Computed values

1. NaCl-type ScBi: PET-OMAD-S (machine-learned potential) shear modulus (Hill average) 35.04 GPa, Young's modulus (Hill average) 87.70 GPa, elastic constant C11 146.4 GPa, elastic constant C12 15.00 GPa, elastic constant C44 22.37 GPa, Poisson's ratio (Hill average) 0.251
2. Pd2Ni5 (Immm): EAM (force field) shear modulus (Hill average) 55.76 GPa, Young's modulus (Hill average) 149.0 GPa, Poisson's ratio (Hill average) 0.336, longitudinal speed of sound in a polycrystal 4.794 km/s, transverse speed of sound in a polycrystal 2.381 km/s, elastic Debye temperature 345.5 K
3. wurtzite Si₀.₅Ge₀.₅: MACE-MPA-0 (machine-learned potential) shear modulus (Hill average) 46.44 GPa, Young's modulus (Hill average) 116.0 GPa, energy relative to the P3m1 structure 5.45 meV/atom
4. Li₆CS (P6̄m2): SevenNet-l3i5 (machine-learned potential) shear modulus (Hill average) 13.22 GPa, Young's modulus (Hill average) 35.79 GPa, elastic constant C11 73.08 GPa, elastic constant C12 65.14 GPa, elastic constant C13 1.57 GPa, elastic constant C33 90.46 GPa
5. ordered Cd₀.₅Zn₀.₅S₀.₇₅Se₀.₂₅ (P3m1): PET-OMat-S (machine-learned potential) shear modulus (Hill average) 22.06 GPa, Young's modulus (Hill average) 58.49 GPa, elastic constant C11 84.32 GPa, elastic constant C12 42.40 GPa, elastic constant C13 35.94 GPa, elastic constant C33 107.9 GPa
6. La₂AsF₂Cl (P4mm): DFT (PBE) shear modulus (Hill average) 27.97 GPa, Young's modulus (Hill average) 73.56 GPa, elastic constant C11 116.2 GPa, elastic constant C12 38.01 GPa, elastic constant C13 48.70 GPa
7. FePt₃B₄ (Pm): PET-OMat-S (machine-learned potential) shear modulus (Hill average) 52.82 GPa, Young's modulus (Hill average) 147.7 GPa
8. rock-salt InN: LAK shear modulus (Hill average) 100.3 GPa, Young's modulus (Hill average) 251.8 GPa, elastic constant C11 267.4 GPa, elastic constant C12 122.9 GPa, elastic constant C44 125.0 GPa
9. ordered LiGa₀.₅Al₀.₅O₂ (Pc): MACE-MPA-0+D3(BJ) (machine-learned potential) shear modulus (Hill average) 54.20 GPa, Young's modulus (Hill average) 136.8 GPa
10. Hg2SeTe (P3m1): Stillinger-Weber (force field) shear modulus (Hill average) 16.06 GPa, Young's modulus (Hill average) 43.20 GPa, elastic constant C11 68.76 GPa, elastic constant C12 36.79 GPa, elastic constant C13 33.31 GPa, elastic constant C33 72.69 GPa
11. ordered CuGa₀.₅Al₀.₅O₂ (P3̄m1): DFT (PBE) shear modulus (Hill average) 68.13 GPa, Young's modulus (Hill average) 178.8 GPa, elastic constant C11 248.2 GPa, elastic constant C12 77.73 GPa, elastic constant C13 89.45 GPa
12. CoCu (R3̄m): EAM (force field) shear modulus (Hill average) 61.15 GPa, Young's modulus (Hill average) 160.2 GPa, elastic constant C11 253.2 GPa, elastic constant C12 102.8 GPa, elastic constant C13 74.14 GPa, elastic constant C33 256.8 GPa
13. cubic ZrO2 (Fm-3m): DFT (PBEsol) shear modulus (Hill average) 128.8 GPa, Young's modulus (Hill average) 334.3 GPa, elastic constant C11 568.9 GPa, elastic constant C12 129.2 GPa, elastic constant C44 88.63 GPa; vs expt.: Young's modulus = 200 GPa (cubic, ceramic, 293 K), C11 = 410 GPa (cubic, single crystal), C12 = 110 GPa (cubic, single crystal, Y2O3-stabilised, 4-20 wt% Y2O3), C44 = 60 GPa (cubic, single crystal); ZrO2 (monoclinic, P21/c): shear modulus = 96.3 GPa (polycrystal, 298 K)
14. VPtSi (F4̄3m), in the VCoSi lattice: PET-OMat-S (machine-learned potential) shear modulus (Hill average) 34.09 GPa, Young's modulus (Hill average) 99.53 GPa, elastic constant C11 437.1 GPa, elastic constant C12 401.7 GPa, elastic constant C44 52.81 GPa
15. ordered In₁.₅Al₀.₅TlSb₃ (C222): SevenNet-0 (machine-learned potential) shear modulus (Hill average) 10.48 GPa, Young's modulus (Hill average) 28.75 GPa, Poisson's ratio (Hill average) 0.371, longitudinal speed of sound in a polycrystal 2.988 km/s, transverse speed of sound in a polycrystal 1.351 km/s, elastic Debye temperature 136.9 K
16. BiScAl₂O₆ (P2₁/c): SevenNet-0+D3(BJ) (machine-learned potential) shear modulus (Hill average) 56.21 GPa, Young's modulus (Hill average) 147.2 GPa
17. ordered Ge₀.₅Sn₀.₅S₀.₅Se₀.₅ (P4/mmm): DFT (PBE) shear modulus (Hill average) 32.45 GPa, Young's modulus (Hill average) 81.33 GPa, elastic constant C11 93.13 GPa, elastic constant C12 56.49 GPa, elastic constant C13 12.78 GPa, elastic constant C33 144.1 GPa
18. ordered In₀.₅Al₀.₅Sb (P4̄m2): r2SCAN+rVV10 shear modulus (Hill average) 26.62 GPa, Young's modulus (Hill average) 68.17 GPa, elastic constant C11 92.76 GPa, elastic constant C12 23.01 GPa, elastic constant C13 39.69 GPa
19. La₂ScIn₉ (P3̄m1): SevenNet-l3i5 (machine-learned potential) shear modulus (Hill average) 13.24 GPa, Young's modulus (Hill average) 36.34 GPa, elastic constant C11 65.81 GPa, elastic constant C12 37.64 GPa, elastic constant C13 37.20 GPa, elastic constant C33 72.54 GPa
20. Fe₂Ag₃Cu₂Ga (Pmmm): PET-OMat-S (machine-learned potential) shear modulus (Hill average) 32.98 GPa, Young's modulus (Hill average) 89.69 GPa
21. ordered Na₁.₅Li₁.₅P (P3m1): PET-MAD-S 1.6 (machine-learned potential) shear modulus (Hill average) 8.99 GPa, Young's modulus (Hill average) 24.56 GPa, elastic constant C11 46.98 GPa, elastic constant C12 40.34 GPa, elastic constant C13 4.28 GPa, elastic constant C33 82.23 GPa
22. MgTe (Fm-3m), started as rocksalt: r2SCAN+D3(BJ)-ATM shear modulus (Hill average) 35.67 GPa, Young's modulus (Hill average) 87.09 GPa, elastic constant C11 101.1 GPa, elastic constant C12 27.45 GPa, elastic constant C44 34.91 GPa
23. ordered Sn₀.₅Ge₀.₅ (F4̄3m): DFT (PBE) shear modulus (Hill average) 29.32 GPa, Young's modulus (Hill average) 72.63 GPa, elastic constant C11 74.53 GPa, elastic constant C12 32.16 GPa, elastic constant C44 36.46 GPa, Poisson's ratio (Hill average) 0.238
24. CdZnIn4O8 (F-43m): SevenNet-l3i5 (machine-learned potential) shear modulus (Hill average) 49.79 GPa, Young's modulus (Hill average) 133.3 GPa, elastic constant C11 187.0 GPa, elastic constant C12 112.3 GPa, elastic constant C44 60.37 GPa, Poisson's ratio (Hill average) 0.338